Calculated properties

DFT-PBEsol predicts that Zr2NbN3 (Cmcm) has a density of states within about 0.4 eV of the Fermi level of 0.404 states/eV per atom.
DFT-PBEsol predicts that AuInTe2 (P-6m2) (pressurized to 2 GPa) has a density of states within about 0.4 eV of the Fermi level of 0.453 states/eV per atom.
DFT-r2SCAN gives Zr3Au4 (R-3) a density of states within about 0.4 eV of the Fermi level of 0.877 states/eV per atom.
DFT-PBEsol gives Fe3PtNi8 (C2/m) a density of states within about 0.4 eV of the Fermi level of 0.871 states/eV per atom, a spin polarisation near the Fermi level of -55.14 % and a largest spin moment on one atom of 2.891 μB.
AM05 gives C3Ta2Zr (P-3m1) (under biaxial strain of +2.4% in the (0001) plane) a density of states within about 0.4 eV of the Fermi level of 0.286 states/eV per atom.
DFT-r2SCAN gives Ca2Ir2O5 (Pbam) (cell parameters taken from Ca2Co2O5) a density of states within about 0.4 eV of the Fermi level of 0.416 states/eV per atom.
DFT (LDA) predicts that Ni9PdPt2 (Cmmm) has a density of states within about 0.4 eV of the Fermi level of 1.628 states/eV per atom, a spin polarisation near the Fermi level of -50.30 % and a largest spin moment on one atom of 0.679 μB.
PBE+D3(BJ) gives CuSe (Cmcm) (+0.75% uniaxial strain along [001]) a density of states within about 0.4 eV of the Fermi level of 0.350 states/eV per atom.
DFT-r2SCAN predicts that GePb5Sn2 (P3m1) (+1.5% axial strain in the [0001] direction) has a density of states within about 0.4 eV of the Fermi level of 0.256 states/eV per atom.
DFT-r2SCAN gives HfN2V (Ama2) a density of states within about 0.4 eV of the Fermi level of 0.348 states/eV per atom, a spin polarisation near the Fermi level of -11.36 % and a largest spin moment on one atom of 1.009 μB.
DFT-PBEsol predicts that Fe2PbSn (P-6m2) has a density of states within about 0.4 eV of the Fermi level of 0.878 states/eV per atom, a spin polarisation near the Fermi level of -27.70 % and a largest spin moment on one atom of 2.002 μB.
DFT-r2SCAN predicts that ordered GeS0.8Se1.2 (P-3m1) has a density of states within about 0.4 eV of the Fermi level of 0.167 states/eV per atom.
DFT-PBEsol gives Ag12Sn3Sb (Pmm2) (+1.6% uniaxial strain along [001], other dimensions held) a density of states within about 0.4 eV of the Fermi level of 0.264 states/eV per atom, an energy relative to the unstrained cell of 1.741 meV/atom and a uniaxial stress, positive in tension of 1.871 GPa.
DFT-PBEsol gives MnFeAs (P4/nmm) a density of states within about 0.4 eV of the Fermi level of 0.772 states/eV per atom and a largest spin moment on one atom of 2.962 μB. Experimentally, it has an ordered moment of 3.6 μB (for Mn, neutron diffraction).
DFT-PBE gives Chevrel-phase LiMo6Se8 (under biaxial strain of -4.5% in the (0001) plane) a density of states within about 0.4 eV of the Fermi level of 0.495 states/eV per atom.
DFT-PBE predicts that O8RuV3 (Cmmm) (remark: doubtful) has a density of states within about 0.4 eV of the Fermi level of 0.544 states/eV per atom, a spin polarisation near the Fermi level of 52.07 % and a largest spin moment on one atom of 0.646 μB.
DFT-PBE gives Ge7Sn5 (P3) a density of states within about 0.4 eV of the Fermi level of 0.121 states/eV per atom.
DFT-PBEsol gives Ni3O4 (Fd-3m) (under biaxial strain of +2% in the (001) plane) a density of states within about 0.4 eV of the Fermi level of 0.652 states/eV per atom, an energy relative to the unstrained cell of 5.075 meV/atom and a mean in-plane stress, positive in tension of 4.160 GPa.
DFT-PBEsol predicts that GeSi2W5 (Ima2) (+2.4% equibiaxial strain in (100), other strain components zero) (remark: doubtful: the average over energy may be far from the value at the Fermi level itself, and can even change the other way) has a density of states within about 0.4 eV of the Fermi level of 0.590 states/eV per atom.
DFT-PBE predicts that Zr2Nb4C3N3 (P3m1) (-1.2% biaxial strain in the (10-10) plane) has a density of states within about 0.4 eV of the Fermi level of 0.287 states/eV per atom, an energy relative to the unstrained cell of 6.623 meV/atom and a mean in-plane stress, positive in tension of -7.542 GPa.
DFT-r2SCAN gives HfSe8Ti2V (Pmmm) a density of states within about 0.4 eV of the Fermi level of 0.342 states/eV per atom, a spin polarisation near the Fermi level of 56.82 % and a largest spin moment on one atom of 1.586 μB.
DFT-PBEsol gives Pb2Y (Cmce) a density of states within about 0.4 eV of the Fermi level of 0.667 states/eV per atom.
WC gives Ag2BiLi4Sb (P4/nmm) (+1% axial strain in the [100] direction) a density of states within about 0.4 eV of the Fermi level of 0.178 states/eV per atom.
PBE+D3(BJ) gives MoS8V2W (P-6m2) (under biaxial strain of -3% in the (0001) plane) a density of states within about 0.4 eV of the Fermi level of 0.350 states/eV per atom, a spin polarisation near the Fermi level of -8.64 %, a largest spin moment on one atom of 0.479 μB, an energy relative to the unstrained cell of 26.54 meV/atom and a mean in-plane stress, positive in tension of -8.555 GPa.
DFT (LDA) gives AsBaCo2O8P (R3) (-3% equibiaxial strain in (0001), other strain components zero) (remark: doubtful) a density of states within about 0.4 eV of the Fermi level of 0.300 states/eV per atom and a spin polarisation near the Fermi level of -98.39 %.
DFT-PBE predicts that ordered W0.75Mo0.25Si2 (C2/m) has a density of states within about 0.4 eV of the Fermi level of 0.125 states/eV per atom.
DFT-PBEsol gives GeSe8Si2Sn (Imm2) a density of states within about 0.4 eV of the Fermi level of 0.406 states/eV per atom.
WC predicts that PdCu7In4 (P-3m1) has a density of states within about 0.4 eV of the Fermi level of 0.228 states/eV per atom.
WC predicts that orthorhombic dimolybdenum carbide has a density of states within about 0.4 eV of the Fermi level of 0.559 states/eV per atom.
DFT-PBE gives β-pyrochlore CsO6Os2 (+3% axial strain in the [001] direction) a density of states within about 0.4 eV of the Fermi level of 0.661 states/eV per atom, an energy relative to the unstrained cell of 7.224 meV/atom and a uniaxial stress, positive in tension of 5.279 GPa.
DFT-PBEsol gives ZrCo6Ge3Si3 (P-6m2) (+2% biaxial strain in the (0001) plane, other dimensions held) (remark: doubtful: the average over energy may be far from the value at the Fermi level itself, and can even change the other way) a density of states within about 0.4 eV of the Fermi level of 0.713 states/eV per atom.
DFT (LDA) predicts that CNZr2 (Fd-3m) has a density of states within about 0.4 eV of the Fermi level of 0.259 states/eV per atom.